DFT results

Task: estimate the r2SCAN ΔSCF on r2SCAN+rVV10 geometries result for a surface O atom (bonded to 2 Zr, and to Si of the adsorbate; 0.1 Å above the adsorbate-free surface's top heavy atom) beside intact adsorbed Si2Cl6 on clean monoclinic ZrO2(-111) slab (surface concentration Γ = 0.75 nm⁻²) (remark: its lab check passed, but had no case like this; at best metastable, as a reacted form is lower).
Answer: core-level O 1s binding energy (from the vacuum level of the adsorbate-free surface, calibrated to one measured line) 535.59 eV, core-level O 1s binding-energy shift (relative to the substrate's own line) 0.45 eV, initial-state part of the O 1s shift (relative to the substrate's own line) -0.04 eV and final-state (screening) part of the O 1s shift (relative to the substrate's own line) 0.49 eV

Task: estimate the r²SCAN result for an In atom (with a share of the trapped electrons; neighbours O at 2.12, 2.13 and 2.14 Å; nearest metal In at 2.88 Å; 1.76 Å from the defect) at an O vacancy (charge 0; the missing O was bonded to 3 In; nearest metals In at 1.8 Å, In at 2.0 Å, In at 2.6 Å, In at 3.5 Å and In at 3.8 Å) in In2O3 in the amorphous state (remark: such values missed their lab check, which had only other elements; a learned potential made the glass; the structure isn't a minimum in HSE06).
Answer: quadrupole coupling C_Q of ¹¹⁵In -207 MHz and field-gradient asymmetry η 0.41

Task: estimate the r²SCAN result for the (Mg_Al–N_O) defect complex in rhombohedral perovskite lanthanum aluminate (net charge +2 e) (remark: such values missed their lab check, which had only other elements).
Answer: initial-state Al 2p binding-energy shift from the perfect crystal (one atom 2.6 Å from the defect's centre) 0.20 eV, initial-state La 3d binding-energy shift from the perfect crystal (one atom 2.6 Å from the defect's centre) 0.34 eV, initial-state La 3d binding-energy shift from the perfect crystal (one atom 2.7 Å from the defect's centre) -0.43 eV and initial-state La 3d binding-energy shift from the perfect crystal (one atom 3.1 Å from the defect's centre) 0.16 eV

Q: What does HSE give for N on O's site next to N on O's site in hexagonal La2O3 in P-3m1 (charge +3, spin 1/2, on the O site with 4 La at a mean 2.39 Å and the O site with 4 La at a mean 2.39 Å, about Ci symmetry, nucleus: O with 4 La at 2.38 to 2.46 Å, 2.87 Å from the atom with the most spin, mean of 2 alike)?
A: The isotropic ¹⁷O hyperfine coupling a is -3.26 MHz, the axial ¹⁷O hyperfine coupling b (A∥ = a + 2b) is -2.01 MHz, the quadrupole coupling eQVzz/h of ¹⁷O is -0.56 MHz, the field-gradient asymmetry η is 0.67, the net spin on the atom (in its Voronoi cell) is 0.013 electrons and the net p spin on the atom (in its PAW sphere) is 0.009 electrons.

Q: What does r2SCAN+rVV10 with HSE06 band edges give for the Ag_i defect in alpha-germanium selenide (with Δμ_Ag = 0 eV relative to the elemental phase) (remark: a lower state may be missing; not checked against measurements)?
A: The formation energy with Fermi level at valence band top (charge +1) is 0.55 eV, the formation energy with Fermi level at valence band top (charge 0) is 1.65 eV, the formation energy with Fermi level at valence band top (charge -1) is 2.50 eV and the formation energy with Fermi level in mid gap is 1.22 eV.

Task: estimate the RPBE//rev-vdW-DF2 result for the reaction Al(CH3)3* → Al(CH3)2* + CH3* on Al-terminated RuAl(100) precovered with 2.5 (EtCp) per nm² (supercell area of 1.61 nm²) (remark: the layer rearranges into a higher form than its reference, and a lower one may exist; an adsorbed state may be short-lived; the barrier may be far too high, as the path may not begin at the reactant's lowest pose; the saddle has no imaginary mode on a rigid slab; the search may have missed a lower arrangement of the layer).
Answer: reverse activation barrier from the separately adsorbed products 0.09 eV

Task: estimate the HISS result for the Ni_Ti defect in rutile titanium dioxide (N↑ − N↓ equivalent to 1 μB at q = +1 and 0 μB at q = 0) (remark: one charge is never the lowest (negative U); the spin is unsure; the same atoms are lower as another defect; depends on the cell's size; the host itself traps this carrier about as well; this method missed its lab check).
Answer: transition level above valence band (+1/0) 0.87 eV and transition level below conduction band (+1/0) 3.28 eV

Q: What does LAK on r2SCAN geometries give for an O atom (bonded to 3 In and 1 Ga; 3.19 Å from the defect) at interstitial H (charge -1; as a hydroxyl; nearest metals Ga at 2.4 Å, In at 2.7 Å, Ga at 2.8 Å, Ga at 3.0 Å and Ga at 3.0 Å) in amorphous In-Ga-Zn-O (In:Ga:Zn = 3:2:1) (remark: such values missed their lab check; a learned potential made the glass; metals trap two of the electrons, and in HSE06 such forms are almost never as stable as charge +1)?
A: The quadrupole coupling C_Q of ¹⁷O is 1.01 MHz.

Q: What does one-shot HSE06 on r2SCAN+rVV10 orbitals and geometries give for a freestanding ZrO2 membrane with (100) faces and 6 cation layers, derived from the polar oIII polymorph (Pca2_1) (polarization ∥ c, clean 1 × 2 supercell (51 Å²), 1 Ce in place of Zr, middle layers) (remark: not checked against measurements; the doped film is only metastable)?
A: The solution energy (taking up fluorite CeO2 and giving off monoclinic ZrO2) is 0.463 eV per Ce.

Q: What does HSE06 on r2SCAN+rVV10 geometries give for wurtzite AlN with substitutional Si (4.17% of cations) and substitutional C (4.17% of anions) (zero stress, one Al46Si2C2N46 SQS supercell, best unconstrained minimum-energy path found for switching 48 f.u.) (remark: not checked against measurements)?
A: The switching barrier is 88.8 meV per formula unit.

Task: estimate the r2SCAN+rVV10 result for La on Al's site in Al4Sb3As in P-43m (an ordered alloy).
Answer: unpaired electrons (charge +1) 1, unpaired electrons (charge 0) 0.0 and local moment on the La atom (charge +1, in its PAW sphere) 0.06 μB

Task: estimate the HSE result for Ir on Al's site in wurtzite AlN in P63mc (charge 0, spin 1, about C3v symmetry, nucleus: N with 4 Al at 1.87 to 1.90 Å, 4.79 Å from the atom with the most spin, mean of 6 alike).
Answer: isotropic ¹⁴N hyperfine coupling a 1.25 MHz, axial ¹⁴N hyperfine coupling b (A∥ = a + 2b) 0.29 MHz, quadrupole coupling eQVzz/h of ¹⁴N -0.28 MHz, field-gradient asymmetry η 0.10, net spin on the atom (in its Voronoi cell) 0.009 electrons and net s spin on the atom (in its PAW sphere) 0.001 electrons

Task: estimate the rev-vdW-DF2 result for the transition state for diffusion of S into the ferromagnetic Co(0001) surface (2.1 S atoms/nm², between its most stable site on the surface and that 2.15 to 4.3 Å deep) (remark: the saddle leads to a state with a displaced host atom).
Answer: largest displacement of a host atom 3.77 Å and strain energy of the host lattice 5.41 eV

Q: What does r²SCAN give for the Ru-for-W substitution at the coincidence interface of Si-terminated 3C-SiC(111) on tetragonal WSi2(110) (most compressed W site substituted (one solute per 0.71 nm²), 4:9 commensurate cells, misorientation 0.2°, SiC strains -1.7% and -2.5%) (remark: not checked against measurements; an idealized interface, with no sites tried inside the SiC)?
A: The segregation energy from a substitutional site in bulk WSi2 (negative if bound) is -2.21 eV.

Task: estimate the rev-vdW-DF2 result for SiHI3 on the Si/Ti-terminated C54 TiSi2(131) surface (a < b < c setting) (remark: this method missed its lab check; some starts fell apart, so it may be short-lived).
Answer: adsorption energy (negative if bound) -2.96 eV

Task: estimate the r²SCAN result for an interstitial O2 molecule in a-GaZnO with Ga:Zn = 2:1 (EF at the CBM, relative to O2 gas) (remark: a learned potential made the glass; not checked against measurements, and a related check on crystals missed; without dispersion).
Answer: standard deviation over sites beside voids of the formation energy (charge 0) 0.27 eV, standard deviation over sites beside voids of the formation energy (charge -1) 0.31 eV and standard deviation over sites beside voids of the formation energy (charge -2) 0.48 eV

Q: What does r2SCAN with HSE06 band edges give for the Cr_In defect in ordered In0.25Al0.75As in P-43m, #215 (chemically ordered alloy) (remark: less sure for a partly filled d or f shell; this method missed its lab check)?
A: The transition level above valence band (+1/0) is 0.47 eV, the transition level below conduction band (+1/0) is 1.68 eV, the transition level above valence band (0/-1) is 1.21 eV and the transition level below conduction band (0/-1) is 0.94 eV.

Task: estimate the GGA-PBEsol result for tetragonal (P42/nmc) ZrO2 with Y on 6.25% of the cation sites and Mo on 3.12% of the cation sites (stress-free, one quasi-random Zr29Y2MoO64 cell) (remark: not checked against measurements).
Answer: mean optical permittivity 5.59

Task: estimate the rev-vdW-DF2 result for an ordered monolayer of the carboxylic acid C5H10O2 (R-COOH → RCOO* + ½ H2, R = butyl) on unmodified TiC (100) surface (5.36 molecules per square nanometre, with 1 in the computational cell).
Answer: number of gauche bonds in the tails 0 per cell, mean number of bonds to the surface 2 per molecule and mean bond length from the molecule's O to the surface's Ti 2.06 Å

Task: estimate the ωB97M-V/SMD//B3LYP-D4 with 12 explicit outer waters result for [Hf(C2O4)(OH)4]²⁻ + C2H2O4 ⇌ [Hf(C2O4)2(OH)2(H2O)]²⁻ + H2O in water (ligand, in any protonation state: oxalate) (remark: not checked against measurements, and ωB97M-V/SMD's mean absolute error on binding constants is 2.5 log units).
Answer: log10 of the equilibrium constant at 25 °C 18.1 and standard Gibbs energy of reaction at 25 °C -103.6 kJ/mol

Q: What does r²SCAN give for Sb substituting for Ru in amorphous Ru80P20 (site average) (remark: not checked against measurements; a learned potential made the glass; sites were chosen for an easy hop of the host's atom)?
A: The binding energy to a neighbouring Ru vacancy (positive if they attract) is 0.60 eV.

Q: What does HSE give for the Sc_Si defect in 3C-silicon carbide in F-43m, #216 (3C polytype, charge 0, spin 1/2, about C3v symmetry, nucleus: Si with 4 C at 1.87 to 1.88 Å, 1.87 Å from the atom with the most spin, mean of 3 alike) (remark: the isotropic part lacks core polarization)?
A: The principal ²⁹Si hyperfine value (smallest in size) is 25.3 MHz, the principal ²⁹Si hyperfine value (middle in size) is 26.9 MHz and the principal ²⁹Si hyperfine value (largest in size) is 28.6 MHz.

Q: What does HISS give for interstitial C near the SiO2 interfaces with the +c and −c polar faces of 4H-SiC (interface model 3) (a-SiO2 on 4H-SiC(0001), Si face, interface 1, 4.8 Å into the SiO2, neighbours 1 O, 1 Si at q = +2, 1 O, 2 Si at q = -2) (remark: one site in one model; one charge is only metastable; includes a wider rearrangement of the stack; not converged with the cell's size; its depth differs with its charge; the same calculation in HSE06 missed its lab check)?
A: The transition level above valence band of 4H-SiC (-1/-2) is 4.70 eV.

Task: estimate the rev-vdW-DF2//r2SCAN+rVV10 result for the reaction O-H* + BMe3 → O-BMe2* + CH4 (first ligand exchange) on hydroxylated α-Al2O3 (0001) with a bridging OH density of 15.3 nm⁻² (cell area 1.37 nm²) (remark: r2SCAN+rVV10 missed its lab check on barriers).
Answer: activation barrier (from the adsorbed state) 1.32 eV, transition-state energy (relative to the separated reactants) 0.84 eV, reverse barrier (from the adsorbed products) 2.26 eV and overall barrier (largest rise from any state to a later one, desorption included) 1.32 eV